DFT results

With DFT (PBEsol), we obtain for K4AuBr2Cl (P2/m, no. 10) (remark: without LO-TO splitting) a highest Γ-point phonon frequency of 148 cm^-1.
With DFT (PBEsol), we obtain for Ti3WN2 (Imma) (remark: without LO-TO splitting) a highest Γ-point phonon frequency of 696 cm^-1.
With DFT (PBEsol), we obtain for Al2SiS (I-42d) (-1% uniaxial strain along [100]) (remark: without LO-TO splitting) a highest Γ-point phonon frequency of 468 cm^-1.
With r2SCAN meta-GGA, we obtain for HgPbF6 (R-3) (on the lattice of HgSnF6) (remark: without LO-TO splitting) a highest Γ-point phonon frequency of 525 cm^-1.
Calculations on CuAlTe2 (I-42d, no. 122) with DFT (PBEsol) (remark: without LO-TO splitting) yield a highest Γ-point phonon frequency of 316 cm^-1.
Calculations on B2 PdIn (-1% biaxial strain in the (111) plane) with DFT-LDA (remark: without LO-TO splitting) yield a highest Γ-point phonon frequency of 159 cm^-1.
Calculations on ordered Mg0.25Cd0.75Te (P3m1, no. 156) with DFT (PBEsol) (remark: without LO-TO splitting) yield a highest Γ-point phonon frequency of 256 cm^-1.
With DFT (PBEsol), we obtain for Mn2SiMoC4 (P3m1, no. 156) (remark: without LO-TO splitting) a highest Γ-point phonon frequency of 810 cm^-1.
Calculations on Cd3SnSe4 (I-42m, no. 121) (on the lattice of Cd3ZnSe4) with r2SCAN meta-GGA (remark: without LO-TO splitting) yield a highest Γ-point phonon frequency of 224 cm^-1.
With DFT (PBEsol), we obtain for K2AgTlI4 (P2/m, no. 10) (remark: without LO-TO splitting) a highest Γ-point phonon frequency of 134 cm^-1.
With PET-MAD-S 1.6 (machine-learned potential), we obtain for Hg2SnSiAs4 (I-4) (remark: without LO-TO splitting) a highest Γ-point phonon frequency of 354 cm^-1.
With SevenNet-0 (machine-learned potential), we obtain for Cu3ZnN (Pm-3m, no. 221) (remark: without LO-TO splitting) a highest Γ-point phonon frequency of 424 cm^-1.
Calculations on ScSnTe (P4/nmm, no. 129) (at 2 GPa) with HSE06 hybrid DFT (remark: without LO-TO splitting) yield a highest Γ-point phonon frequency of 210 cm^-1.
With Stillinger-Weber (force field), we obtain for ordered ZnS0.5Se0.5 (P-4m2, no. 115) (at 4.5 GPa) (remark: without LO-TO splitting) a highest Γ-point phonon frequency of 476 cm^-1.
With r2SCAN meta-GGA, we obtain for Zr5Ga (P4/mmm) (remark: without LO-TO splitting) a highest Γ-point phonon frequency of 201 cm^-1.
With r2SCAN meta-GGA, we obtain for CsRbSb2F8 (C2) (remark: without LO-TO splitting) a highest Γ-point phonon frequency of 571 cm^-1.
With HSE06 hybrid DFT, we obtain for In3AlP2As2 (Amm2, no. 38) (remark: without LO-TO splitting) a highest Γ-point phonon frequency of 366 cm^-1.
With r2SCAN meta-GGA, we obtain for Nb2Pd (I4/mcm, no. 140) (-1.6% biaxial strain in the (001) plane) (remark: without LO-TO splitting) a highest Γ-point phonon frequency of 291 cm^-1.
With PBEsol+D3(BJ)+SOC, we obtain for InAl3P2Sb2 (R3m, no. 160) (remark: without LO-TO splitting) a highest Γ-point phonon frequency of 435 cm^-1.
Calculations on Zr3CoZn2 (P4/mmm, no. 123) with HSEsol (remark: not the ground state; doubtful; without LO-TO splitting) yield a highest Γ-point phonon frequency of 230 cm^-1.
With DFT (PBEsol), we obtain for AgPO3 (C2/m) (remark: without LO-TO splitting) a highest Γ-point phonon frequency of 865 cm^-1.
Calculations on Ag2P2O7 (C2/m, no. 12) (+1.12% shear strain between [001] and [010]) with r2SCAN meta-GGA (remark: without LO-TO splitting) yield a highest Γ-point phonon frequency of 1111 cm^-1.
With DFT (PBEsol), we obtain for AgAu2Al (P6_3/mmc, no. 194) (remark: without LO-TO splitting) a highest Γ-point phonon frequency of 279 cm^-1.
Calculations on RbY2InS4 (P-6m2, no. 187) (+2% biaxial strain in the (11-20) plane, other dimensions held) with DFT (PBEsol) (remark: without LO-TO splitting) yield a highest Γ-point phonon frequency of 297 cm^-1.